Computed values

Compound, Space group, System, Method, Remark, Result
monoclinic HfO2, No. 14, "hydrogen in an interstitial position paired with fluorine substituting for oxygen (H_i–F_O), charge 0, on the O site with 3 Hf at 2.04 to 2.14 Å, atom: F with 3 Hf at 2.15 to 2.28 Å and 5 O at 2.52 to 2.64 Å, part of the defect", PBEsol ΔSCF on r2SCAN geometries, "such values missed their lab check, which had only other elements", F 1s core-level shift with respect to F_O in the +1 charge state -0.56 eV
"Si(100)-2×1 surface saturated with H–Si–Si–OH dimers, all oriented the same way within a row", -, "F atom (bonded to Si of the surface; one of 2 alike) of reacted SF6 (split into F4S (with no bond to the surface) and 2 × F (on Si)), coverage 0.85 per nm²", HSE06 ΔSCF on r2SCAN+rVV10 geometries, not checked against measurements; other products may be lower, ΔE_B(F 1s) relative to S-bonded F in SF6 gas -4.79 eV
hydroxylated α-Al2O3(0001) (15.3 bridging OH/nm²), -, "F atom (in F4HMoO; bonded to Mo; accepting an H bond from O; one of 3 alike) of the adsorbed product of the step O-MoF5* + H2O → O-MoF4(OH)* + HF (earlier: MoF6 binds at O-H and loses F as HF), coverage 0.73 per nm²", r2SCAN ΔSCF on r2SCAN+rVV10 geometries, "not checked against measurements; the product may have lower forms; less sure, as electrons probably drifted into a level that the hole pulls down", ΔE_B(F 1s) relative to Mo-bonded F in MoF6 gas -3.63 eV; F 1s final-state shift (screening part only) vs. Mo-bonded F in MoF6(g) -0.98 eV
bare TiSi2 (001) substrate (C54 phase), -, "F atom (bonded to Ti of the surface; one of 3 alike) of reacted hexafluorobutadiene (split into C4F3 (on Si and Ti) and 3 × F (on Ti)), coverage 0.64 per nm²", PBEsol ΔSCF on r2SCAN+rVV10 geometries, "not checked against measurements; the thin slab distorts; the surface is metastable, as it has a lower form; other products may be lower", "F 1s binding energy plus the adsorbate-free surface's work function, minus the 1s binding energy of F bonded to C in gaseous C4F6 at 1.31 Å from its heavy neighbor -7.31 eV"